Simulation summary

Co-for-Si substitution at the (110) twin interface in MnP-type NiSi, Si substitutional site, 0.3 Å off the boundary plane, 1 solute/0.68 nm²
functional: r²SCAN
remark: not checked against measurements; the solute relaxes over 1 Å off that site
segregation energy relative to a substitutional site in bulk NiSi (negative = favorable segregation): -0.29 eV